Calculated properties

Ga4 In2 P3 Sb3 in P3m1 was studied in PET-OMat-S (machine-learned potential), where its Hill-averaged shear modulus G_H equals 30.07 GPa, its aggregate Young's modulus Y (VRH) equals 75.53 GPa, its elastic stiffness constant C11 equals 96.97 GPa, its elastic stiffness constant C12 equals 31.93 GPa, its elastic stiffness constant C13 equals 24.57 GPa and its elastic stiffness constant C33 equals 108.2 GPa.
As2 Ga3 N1 in P3m1 was studied in PBEsol, where its calculated electronic band gap equals 0.00 eV.
ScBi3Se4Te2 in Cm was studied in HSE06+D3(BJ), where its calculated smallest direct gap equals 1.244 eV.
In1 P4 Sn1 Tl1 Zn1 in I4̄ was studied in PBEsol+D3(BJ), where its average electron effective mass equals 0.04 m_e.
PdSe2F in C2221 (+2% uniaxial strain along [100]) was studied in r2SCAN+rVV10, where its mean atomic volume equals 18.8 A^3/atom.
Within HSE06, LuAuOS in Cmme is found to have a mean atomic volume of 17.2 A^3/atom.
RbMgAuSe2 in P2/c was studied in PBEsol (remark: doubtful: it relaxed to a cell whose proportions differ from the given one's by over 8%), where its mean atomic volume equals 27.4 A^3/atom.
B4 P3 Sb1 in P3m1 was studied in PBE0-1/3, where its mean atomic volume equals 13.0 A^3/atom.
Ge1 Nb1 Ta1 in Fmmm (-2% uniaxial strain along [001]) was studied in PBEsol, where its mean atomic volume equals 16.4 A^3/atom.
Cl4 K1 Pd1 Rb1 in Pmmm was studied in HSE06, where its calculated electronic band gap equals 3.28 eV.
Within DD-r2SCANH, Br5 Cl1 Pb2 Sr1 in Cm (on the lattice of CaPb2Br5Cl) is found to have a calculated electronic band gap of 5.22 eV.
Within r2SCAN, Ag3 Ni2 in R3̄m is found to have a lowest optical-branch frequency at the BZ center (negative for an imaginary mode) of 50.01 cm^-1.